Calculated properties

At the PBE0-D3(BJ)/SMD//B3LYP-D4 level, the Ga(OH)₂(H₂O)-AsH₂ + HO₂⁻ reaction in aqueous solution (Ga–As bond oxidation, GaAs cluster model) (3 additional explicit water molecules, 1 M etchant, stepwise oxidation) (remark: this method missed its lab check; includes the metal's uptake of water; the metal may hold too few waters) shows a G(reactant complex) − G(separated reactants) at 25 °C of -48.5 kJ mol⁻¹, a Gibbs energy of TS-1 relative to the free reactants, As-O forms and O-O breaks, at 25 °C of 36.4 kJ mol⁻¹, a ΔG of TS2 vs. separated reactants (H transfer, 25 °C) of -230.5 kJ mol⁻¹, a relative free energy of the second intermediate (reference: separated reactants), bond not yet broken, oxidant already split, no new ligand apart from water on the metal, 25 °C of -294.3 kJ mol⁻¹ and a TS3 free energy referenced to the free reactants (Ga-O bond making, 25 °C) of -261.4 kJ mol⁻¹.